Simulation summary

Na3CaYSe4 (#215), substitutional Lu on the Y site (LuY), 1 of 4 replaced
functional: HSE06@PBE
calculated widest gap near the Fermi level: 3.370 eV
calculated gap between filled and empty levels: 3.370 eV

CdMg3S3Te (P3m1), neutral S vacancy (next to 3 Cd and 1 Mg), 32-atom cell
functional: HSE06@PBE
calculated widest gap near the Fermi level: 1.519 eV
calculated gap between filled and empty levels: 1.519 eV